According to r2SCAN+U+rVV10, trigonal CrZnCsCl6 (space group P312) has a m* of holes parallel to the (001) plane of 14 m_0.

According to r2SCAN+rVV10, orthorhombic PdTl2I2Br2 (space group Pmm2) has a hole effective mass along a of 0.38 m_0, a m_h* along b of 0.69 m_0 and an effective mass of holes in the c direction of 0.69 m_0.

At the HSE06 hybrid DFT level, monoclinic Mn2TiP12 (space group C2/c) shows a hole effective mass of 3.6 m_0, an effective mass of holes m_h along the lowest-mass direction of 2.9 m_0, an effective mass of holes m_h along the highest-mass direction of 6.6 m_0, a m_h* (DOS) of 2.5 m_0 and a valence-band effective DOS at 300 K of 1e+20 per cm³.

According to r2SCAN meta-GGA, monoclinic Al13Tl3S21 (space group Cm) has a m_h at 2° to [001] of 5.2 m_0 and a m_h* along b of 7.4 m_0.

At the r2SCAN+U+rVV10 level, monoclinic Fe2Tl2Br7 (space group Cm) shows a hole band mass in a direction inclined at 2° to [100] of 2.8 m_0, a m_h* along b of 4.6 m_0 and a hole effective mass at 2 degrees from the direction perpendicular to the ab plane of 9.3 m_0.

According to r2SCAN+rVV10, trigonal Sn3I4Br2 (space group P-3m1) has a m* of holes parallel to the (001) plane of 2.4 m_0 and an effective mass of holes in the c direction of 14 m_0.

At the r2SCAN+rVV10 level, monoclinic Pu2MgCs2Se6 (space group C2/m) shows a hole band mass in a direction inclined at 3° to [100] of 1.5 m_0, a m_h* along b of 4.4 m_0 and a hole effective mass at 3 degrees from the direction perpendicular to the ab plane of 20 m_0.

According to r2SCAN+rVV10, monoclinic TcNbS4 (space group Pm) has a hole band mass in a direction inclined at 9° to [100] of 0.66 m_0, a m_h* along b of 0.88 m_0 and a hole effective mass at 9 degrees from the direction perpendicular to the ab plane of 1.7 m_0.

At the r2SCAN+U+rVV10 level, orthorhombic MnCl2·H2O (space group Pnma) shows a m_h* along b of 0.69 m_0 and a hole effective mass along a of 36 m_0.

At the r2SCAN meta-GGA level, monoclinic IrRuBiBa3O9 (space group Cc) shows a m_h* along b of 4.1 m_0 and an effective hole mass m_h along the reciprocal axis a* of 5.7 m_0.

According to r2SCAN+rVV10, Rb4AsCl (space group I41/amd) has a m* of holes parallel to the (001) plane of 4.9 m_0 and an effective mass of holes in the c direction of 1.5 m_0.

According to r2SCAN meta-GGA, Cs3Ag2CdF9 (space group P-3m1) has a m* of holes parallel to the (001) plane of 0.95 m_0 and an effective mass of holes in the c direction of 1.1 m_0.

At the r2SCAN+rVV10 level, tetragonal BAsSe4 (space group I-4) shows a m* of holes parallel to the (001) plane of 0.71 m_0 and an effective mass of holes in the c direction of 0.30 m_0.

According to r2SCAN+U, trigonal Ta2MnRa3O9 (space group P-3m1) has a m* of holes parallel to the (001) plane of 1.7 m_0 and an effective mass of holes in the c direction of 1.8 m_0.

At the r2SCAN+U level, trigonal WLiNaCl6 (space group P-31c) shows a m* of holes parallel to the (001) plane of 7.0 m_0 and an effective mass of holes in the c direction of 25 m_0.

At the r2SCAN meta-GGA level, trigonal RbNaB2H8 (space group P3m1) shows a m* of holes parallel to the (001) plane of 10 m_0 and an effective mass of holes in the c direction of 29 m_0.

According to r2SCAN+rVV10, tetragonal CaCs2At2Cl2 (space group I4/mmm) has a m* of holes parallel to the (001) plane of 1.5 m_0 and an effective mass of holes in the c direction of 4.2 m_0.

At the r2SCAN+rVV10 level, monoclinic CeSrNa2Te4 (space group P2/m) shows a hole effective mass along a direction 2° from [101] of 0.83 m_0, a m_h* along b of 2.2 m_0 and a hole effective mass along a direction 3° from [10−1] of 3.7 m_0.

According to r2SCAN+rVV10, Rb3AuO (space group P63/mmc) has a m* of holes parallel to the (001) plane of 39 m_0 and an effective mass of holes in the c direction of 2.4 m_0.

At the r2SCAN+U level, monoclinic TiMn3Ca2Sr2O12 (space group Pm) shows a hole effective mass along a of 1.4 m_0, a m_h* along b of 2.7 m_0 and an effective mass of holes in the c direction of 5.8 m_0.

At the r2SCAN+rVV10 level, BaSr5As4 (space group C2/m) shows an effective mass of holes in the c direction of 0.16 m_0 and a m_h* along b of 0.82 m_0.

At the r2SCAN meta-GGA level, monoclinic W2AmCsO8 (space group C2/c) shows a m_h* along b of 41 m_0 and a hole effective mass at 15 degrees from the direction perpendicular to the ab plane of 49 m_0.

According to r2SCAN meta-GGA, BiPdSbO6 (space group P312) has a m* of holes parallel to the (001) plane of 3.7 m_0 and an effective mass of holes in the c direction of 1.3 m_0.

At the r2SCAN+rVV10 level, RbAgSn2Br6 (space group R3) shows a m* of holes parallel to the (001) plane of 0.50 m_0 and an effective mass of holes in the c direction of 0.39 m_0.

According to r2SCAN+rVV10, triclinic Cs2AsS5 (space group P-1) has a hole effective mass along a direction 24° from [01−1] of 1.3 m_0, a hole effective mass along a direction 7° from [011] of 2.8 m_0 and a hole effective mass along a of 22 m_0.

At the r2SCAN+rVV10 level, triclinic C18H13N5 (space group P-1) shows a hole band mass in a direction inclined at 10° to [100] of 8.7 m_0 and a hole effective mass at 19° from the normal to the ac plane of 18 m_0.

According to r2SCAN+rVV10, triclinic GaInZnTe3S (space group P1) has a hole effective mass along a direction 7° from [11−1] of 0.27 m_0, an effective mass of holes at 22° to the bc-plane normal of 0.76 m_0 and a hole effective mass along a direction 24° from [011] of 2.8 m_0.

At the r2SCAN+rVV10 level, K3La2BiS6 (space group C2/m) shows a hole effective mass along a of 2.0 m_0 and a m_h* along b of 2.1 m_0.

According to r2SCAN meta-GGA, NaSc2PaS6 (space group R3) has a m* of holes parallel to the (001) plane of 2.8 m_0 and an effective mass of holes in the c direction of 2.3 m_0.

At the r2SCAN meta-GGA level, monoclinic NaRbSb2O4 (space group C2) shows a m_h at 13° to [001] of 1.5 m_0, an effective mass of holes at 13° to the bc-plane normal of 7.2 m_0 and a m_h* along b of 7.7 m_0.

According to r2SCAN+rVV10, monoclinic Nd2Xe5F46As6 (space group C2/m) has a m_h* along b of 8.8 m_0.

According to r2SCAN+rVV10, monoclinic Cd2Cl3F (space group C2/m) has a m_h* along b of 2.4 m_0, an effective mass of holes at 11° to the bc-plane normal of 3.1 m_0 and a m_h at 11° to [001] of 8.1 m_0.